First-principles data

DFT (r2SCAN) gives Ba₂La₂O₅ in No. 64 a self-trapped hole level depth of 1.43 eV and a self-trapping energy of the hole polaron of 0.489 eV.

DFT (r2SCAN) predicts that ν-DyBO3 in P-1 has a self-trapped hole level depth of 2.85 eV and a self-trapping energy of the hole polaron of 1.03 eV.

r2SCAN+rVV10 predicts that Bi₂MgTiO₆ in No. 146 has a self-trapped hole level depth of 1.25 eV and a self-trapping energy of the hole polaron of 0.52 eV.

DFT (r2SCAN) predicts that keatite (SiO2) in P43212 has a self-trapped hole level depth of 2.20 eV and a self-trapping energy of the hole polaron of 0.775 eV.

r2SCAN+rVV10 predicts that CuC₃N₃H₄Cl in No. 2 has a self-trapped hole level depth of 0.70 eV and a self-trapping energy of the hole polaron of 0.309 eV.

DFT (r2SCAN) predicts that Mg₃SeS₂ in No. 9 has a self-trapped hole level depth of 0.90 eV and a self-trapping energy of the hole polaron of 0.31 eV.

DFT (r2SCAN) gives M′-NdTaO₄ a self-trapped hole level depth of 1.86 eV and a self-trapping energy of the hole polaron of 0.53 eV.

DFT (r2SCAN) gives La₂Te₄O₁₁ in No. 15 a self-trapped hole level depth of 1.57 eV, a self-trapping energy of the hole polaron of 0.46 eV and a STH level depth on oxygen of 0.00 eV.

DFT (r2SCAN) predicts that hexagonal Li₂O₂ has a self-trapped hole level depth of 2.21 eV and a self-trapping energy of the hole polaron of 0.826 eV.

DFT (r2SCAN) gives PbSn(BO3)2 in R-3 a self-trapped hole level depth of 1.54 eV and a self-trapping energy of the hole polaron of 0.56 eV.

DFT (r2SCAN) predicts that Pb₆SiO₈ in No. 186 has a self-trapped hole level depth of 0.91 eV and a self-trapping energy of the hole polaron of 0.332 eV.

DFT (r2SCAN) gives SbB₃O₆ in No. 5 a self-trapped hole level depth of 1.49 eV and a self-trapping energy of the hole polaron of 0.513 eV.

r2SCAN+rVV10 gives CsSc(SeO3)2 in Pnma a self-trapped hole level depth of 2.14 eV and a self-trapping energy of the hole polaron of 0.922 eV.

DFT (r2SCAN) predicts that Ce2Y2O7 in Fd-3m has a self-trapped hole level depth of 1.50 eV, a self-trapping energy of the hole polaron of 0.46 eV and a STH level depth on oxygen of 1.50 eV.

DFT (r2SCAN) predicts that Bi2WO6 in Aea2 has a self-trapped hole level depth of 1.09 eV and a self-trapping energy of the hole polaron of 0.365 eV.

DFT (r2SCAN) predicts that Al₃BN₄ in No. 8 has a self-trapped hole level depth of 1.11 eV and a self-trapping energy of the hole polaron of 0.247 eV.